Crystal, Symmetry, System, Method, Remark, Result, measured
SrC6F, "P63/mmc, No. 194", -, "phonons alone in r2SCAN, at 300 K", -, mean free path of conduction electrons at 300 K with the r2SCAN meta-GGA 19.8 nm, -
HoS2, "P-1, No. 2", -, hybrid DFT (HSE06), -, position of the strongest Raman peak above 50 cm⁻¹ (HSE06) 500 1/cm; Raman scattering efficiency of the strongest peak above 50 cm⁻¹ (HSE06) 538.5 10⁻⁹ per cm and steradian; HSE06 differential Raman cross section per unit volume summed over all non-LO lines above 50 cm⁻¹ 1855.0 10⁻⁹ per cm and steradian; area of the most intense Raman band as a percentage of the total spectral area (HSE06) 29 %; HSE06 maximum zone-center phonon frequency without the non-analytical term correction 500 1/cm, -
neodymium orthotantalate, "Cmc21, No. 36", -, r2SCANh, without LO-TO splitting, highest phonon wavenumber at q = 0 (without LO–TO splitting) 843 1/cm, -
SnTe3, P4/mmm, -, r2SCAN+rVV10, -, formation energy -0.09 eV atom⁻¹, -
Cs4NaLu3Ta2O12, "P21212, No. 18", -, r2SCANh, -, theoretical energy band gap 4.61 eV, -
Li5Mn4Ga5CrTe15, "Cm, No. 8", temperature: 300, Boltzmann equation in r2SCAN, -, "mean ratio of phonon line width to phonon frequency at 300 K (DFT-BTE, r2SCAN) 2.14 %", -
ZnSiSb2, I-42d, -, r2SCAN+rVV10, -, shear modulus G 35 GPa; elastic modulus 88 GPa, -
Cu7S3Cl4, "P3m1, No. 156", -, DFT (r2SCAN), -, bulk modulus B0 36 GPa, -
ScZrTc4, "P63mc, No. 186", -, PBEsol with the coupling to phonons, -, electronic heat capacity coefficient γel 28.13 mJ/(mol K²), -
Cu2NiSnO4, "P2/m, No. 10", -, r2SCAN+U, -, volumetric mass density 6.29 g cm⁻³; energy relative to the most stable decomposition products 20 meV/atom, -
CuAu3Ga2Al2Te8, "P2, No. 3", -, strained cells' stresses (r2SCAN+rVV10), -, longitudinal modulus CL as entered in AMSET 45 GPa, -
ZrNiGe half-Heusler, -, -, DFT-PBEsol, -, net spin moment 0.00 μB per atom, -
ReRuOs, P21/m, -, DFT (r2SCAN), -, bulk modulus B0 389 GPa, -
Hg2PI, "I-42d, No. 122", -, DFT-PBEsol, -, volumetric mass density 7.34 g cm⁻³; energy relative to the most stable decomposition products 45 meV/atom, -
ZnSb2, P41212, "temperature: 900, bands: hse06, carriers: electrons, doping: 19", perturbation theory (r2SCAN), -, ion-clamped dielectric constant passed to AMSET 12.9, -
double perovskite bismuth iron chromium oxide, -, -, hybrid DFT (HSE06), -, theoretical energy band gap 2.65 eV, "Bi2FeCrO6 (phase not stated): band gap 1.5 eV (solar cell absorber, gap depends on Fe/Cr ordering)"